α-AlF3(01-12) at its sixfold site, reaction Al(hfac)* + F* + Hhfac(g) → Al(hfac)2* + HF(g) at a top Al atom (originally bonded to 6 F), 1.92 nm² cell / HSE06-D3(BJ)//r2SCAN+rVV10 (remark: not checked against measurements; a state may be metastable) / ΔE_rxn for the ligand-uptake step 0.47 eV
FeF3(01-12) at its fivefold site, reaction Fe(hfac)* + F* + Hhfac(g) → Fe(hfac)2* + HF(g) at a top Fe atom (originally bonded to 5 F), surface area of 1.33 nm² per cell / HSE06-D3(BJ)//r2SCAN+rVV10 (remark: not checked against measurements; a state may be metastable; crowded by its periodic images) / ΔE_rxn for the ligand-uptake step 1.48 eV